Computed values

Compound	Symmetry	Method	Cohesive energy by diffusion Monte Carlo [eV per atom]	experimental value
orthorhombic Cl₂Li₅PS₄	Amm2	diffusion Monte Carlo on cohesion (with LDA's fixed nodes)	3.58	-
SbAsSe3	P21/c	diffusion Monte Carlo on cohesion (with LDA's fixed nodes)	2.83	-
trigonal ordered K₁.₅Na₀.₅SO₄	P3̄m1	diffusion Monte Carlo on cohesion (with LDA's fixed nodes)	4.28	-
TeCl	C2/m	diffusion Monte Carlo on cohesion (with LDA's fixed nodes)	2.20	-
rhombohedral Al₂O₇Sb₂Sr	R3̄	diffusion Monte Carlo on cohesion (with LDA's fixed nodes)	5.34	-
monoclinic Be₂MgTe₃	Cc	diffusion Monte Carlo on cohesion (with LDA's fixed nodes)	3.261	-
HT-clinoenstatite magnesium metasilicate	-	diffusion Monte Carlo on cohesion (with LDA's fixed nodes)	6.03	-
monoclinic CaI₄Li₂	C2/m	diffusion Monte Carlo on cohesion (with LDA's fixed nodes)	3.132	-
tetragonal CaLi₂S₄Si	I4̄2m	diffusion Monte Carlo on cohesion (with LDA's fixed nodes)	4.22	-
hexagonal BLiSi	P6₃mc	diffusion Monte Carlo on cohesion (with LDA's fixed nodes)	4.16	-
triclinic caesium hydrogen monofluorophosphate (CsHPO₃F)	P1̄	diffusion Monte Carlo on cohesion (with LDA's fixed nodes)	4.54	-
tetragonal BaLi₂S₄Si	I4̄2m	diffusion Monte Carlo on cohesion (with LDA's fixed nodes)	4.36	-
Mg2NF	I41/amd	diffusion Monte Carlo on cohesion (with LDA's fixed nodes)	4.20	-
cubic antiperovskite Mg₃NSb	-	diffusion Monte Carlo on cohesion (with LDA's fixed nodes)	3.11	-
K2S	Fm-3m	diffusion Monte Carlo on cohesion (with LDA's fixed nodes)	2.86	cohesive energy = 2.89 eV per atom (heats of formation)
triclinic C₆H₆O₈N₄	P1̄	diffusion Monte Carlo on cohesion (with LDA's fixed nodes)	4.41	-
zincblende aluminum monophosphide	F4̄3m	diffusion Monte Carlo on cohesion (with LDA's fixed nodes)	4.17	cohesive energy = 4.26 eV per atom
trigonal CaN₂Zn₂	P3̄m1	diffusion Monte Carlo on cohesion (with LDA's fixed nodes)	3.33	-
tetragonal CaKP	P4/nmm	diffusion Monte Carlo on cohesion (with LDA's fixed nodes)	2.95	-
trigonal Mg₃SSe₂	P3̄m1	diffusion Monte Carlo on cohesion (with LDA's fixed nodes)	3.71	-
monoclinic Al₂Ca₄O₁₁Si₂	C2	diffusion Monte Carlo on cohesion (with LDA's fixed nodes)	6.19	-
trigonal BaMg₂P₂	P3̄m1	diffusion Monte Carlo on cohesion (with LDA's fixed nodes)	3.46	-
HP3-silicon(IV) sulfide	-	diffusion Monte Carlo on cohesion (with LDA's fixed nodes)	4.31	SiS2 (Ibam): cohesive energy = 4.21 eV per atom (heats of formation)
cubic As₄Si₃	P4̄3m	diffusion Monte Carlo on cohesion (with LDA's fixed nodes)	3.66	-
γ-calcium orthosilicate	Pnma	diffusion Monte Carlo on cohesion (with LDA's fixed nodes)	6.159	-
gehlenite (dicalcium aluminosilicate)	-	diffusion Monte Carlo on cohesion (with LDA's fixed nodes)	6.234	-
TeF6	R-3	diffusion Monte Carlo on cohesion (with LDA's fixed nodes)	3.02	-
monoclinic Ba₃I₂S₄	C2/m	diffusion Monte Carlo on cohesion (with LDA's fixed nodes)	4.07	-
monoclinic Ca₃P₁₄Si₈	P2₁/c	diffusion Monte Carlo on cohesion (with LDA's fixed nodes)	4.05	-
orthorhombic dipotassium sulfate (K₂SO₄)	Pnma	diffusion Monte Carlo on cohesion (with LDA's fixed nodes)	4.27	-